Calculated properties

We ran r²SCAN+rVV10 on a surface Al atom (bonded to 5 O and F; 3.2 Å below the surface's top heavy atom; one of 10 alike) of fluorinated α-Al2O3(1-102), with 8.2 terminal F and 8.2 bridging F per nm² (remark: the surface is metastable, as it has a lower form) and found that its Al-O bond length (min) is 1.83 Å, its longest Al–O bond length is 2.00 Å and its d(Al–F) is 1.94 Å.